- orthorhombic ordered Hg0.25Zn0.75S (Pmn21, no. 31): DFT-HSE06 a-axis length 7.831 Å, b-axis lattice constant 6.779 Å, lattice constant c 6.422 Å
- hexagonal Ti4AuInN2 (P-6m2, no. 187), Sn substitutional on In, 1 of 4 replaced: DFT-r2SCAN a-axis length 3.061 Å, lattice constant c 13.66 Å, avg. dopant–NN distance (12 neighbors) 3.008 Å, relative variation of the volume per atom -0.148 %
- MgPbSe2 (C2/m), P substituting for Se (next to 3 Mg and 3 Pb), 1 in 16: DFT-r2SCAN a-axis length 13.64 Å, b-axis lattice constant 4.094 Å, lattice constant c 7.232 Å, avg. dopant–NN distance (6 neighbors) 2.789 Å, relative variation of the volume per atom -1.310 %
- tetragonal DyOs2Si2 (I4/mmm, no. 139): DFT-PBEsol a-axis length 4.116 Å, lattice constant c 9.655 Å
- Heusler FeCo2Ge (Fm-3m, no. 225), Ti substitutional on Ge, 1 of 8 replaced: DFT-r2SCAN a-axis length 5.721 Å, avg. dopant–NN distance (8 neighbors) 2.482 Å, relative variation of the volume per atom 0.919 %
- orthorhombic K4Cu2AsSb (Amm2, no. 38), Ge substitutional on As, 1 of 4 replaced: DFT-r2SCAN a-axis length 6.199 Å, b-axis lattice constant 10.35 Å, lattice constant c 7.607 Å, avg. dopant–NN distance (2 neighbors) 2.329 Å, relative variation of the volume per atom 0.991 %
- tetragonal LuCuAs2 (P4/nmm, no. 129), Mn substitutional on Cu, 1 of 8 replaced: DFT-r2SCAN a-axis length 3.843 Å, lattice constant c 9.780 Å, avg. dopant–NN distance (8 neighbors) 2.631 Å, relative variation of the volume per atom 0.937 %
- monoclinic barium tungstate (BaWO4) (C2/c, no. 15), Ge substitutional on W, 1 of 4 replaced: DFT-HSE06 a-axis length 5.650 Å, lattice constant c 12.78 Å, avg. dopant–NN distance (4 neighbors) 1.767 Å, relative variation of the volume per atom 0.199 %
- tetragonal AgHg2AlS4 (I-42m, no. 121): DFT-r2SCAN a-axis length 5.837 Å, lattice constant c 11.05 Å
- rhombohedral Cd3Hg2STe4 (R3m, no. 160): DFT-HSE06 a-axis length 4.550 Å, lattice constant c 55.71 Å, ρ_calc 6.389 g/cm3, average nearest-neighbor distance 2.754 Å, min. internuclear distance 2.573 Å
- ScNiAl (P31m), Ga substituting for Al, 1 in 9: DFT-r2SCAN (remark: doubtful: the cell's symmetry or starting geometry may have kept it from a lower structure) a-axis length 6.873 Å, lattice constant c 3.442 Å, avg. dopant–NN distance (12 neighbors) 2.830 Å
- Na2AgP (Cmcm), K substituting for Na, 1 in 16: DFT-r2SCAN a-axis length 8.714 Å, b-axis lattice constant 7.198 Å, lattice constant c 5.594 Å, avg. dopant–NN distance (15 neighbors) 3.405 Å, relative variation of the volume per atom 2.200 %
- rutile-type nickel fluoride, O substitutional on F, 1 of 16 replaced: DFT-r2SCAN a-axis length 4.627 Å, lattice constant c 3.041 Å, relative variation of the volume per atom -1.589 %
- tetragonal ScAl2Si (I-4m2, no. 119): DFT-r2SCAN a-axis length 3.888 Å, lattice constant c 8.668 Å
- H3OBr, free-standing 2D crystal: DFT-HSE06 a-axis length 5.020 Å, thickness d from the bottommost to the topmost atom 1.040 Å
- triclinic RbCN5O2 (P1, no. 1), P substitutional on N (site 4 of 5), 1 of 20 replaced: DFT-HSE06 a-axis length 5.360 Å, b-axis lattice constant 6.868 Å, lattice constant c 9.121 Å, avg. dopant–NN distance (2 neighbors) 1.471 Å, relative variation of the volume per atom 5.037 %